r²SCAN predicts that monoclinic Pt$_5$Ta (#12) has a lattice constant a of 8.988 angstrom, a unit cell dimension b of 3.898 angstrom, a lattice parameter c of 5.628 angstrom, a density of 20.62 g cm⁻³, a mean nearest-neighbour distance of 2.741 angstrom and a lattice parameter β (conventional cell) of 109.2 °.